At the transition-state theory on optB88-vdW//r2SCAN+rVV10 (no better than guessing on published processes) level, the initial uptake of dimethylbis(methylcyclopentadienyl)hafnium with no inhibitor on Pt(111) (clean) vs. a-SiO2 (4.1 OH nm⁻²) (partial pressure of the precursor: 10 Pa) (remark: r2SCAN+rVV10 missed its lab check on sticking probabilities; first steps on ideal surfaces, not a film's selectivity; one patch of a glass that a learned potential made; the slab has a lower form; this approach missed its lab check on selectivity; uptake on Pt(111) may be too high) shows an orders of magnitude by which uptake on Pt(111) is faster than on SiO2 at 150 °C of 0.0, an orders of magnitude by which uptake on Pt(111) is faster than on SiO2 at 250 °C of 0.1 and an orders of magnitude by which uptake on Pt(111) is faster than on SiO2 at 350 °C of 0.4.